Ti₄C₂N (P2/c) by DFT-r2SCAN → volume 11.3 Å3/atom